First-principles data

crystal; space group; functional; result
ordered Mg0.75Cd0.25Br2; R-3m, no. 166; r²SCAN+rVV10; "electron density of states mass 0.39 m_e; effective density of conduction states at 300 K 6.1e+18 per cm³; distance to the next conduction band 1.31 eV; hole mass 2.6 m_e; hole density of states mass 8.2 m_e; effective density of valence states at 300 K 5.9e+20 per cm³"
TcZr3; Immm, no. 71; DFT-r2SCAN; resistivity times mean free path along worst axis 13.6 ×10⁻¹⁶ Ω m²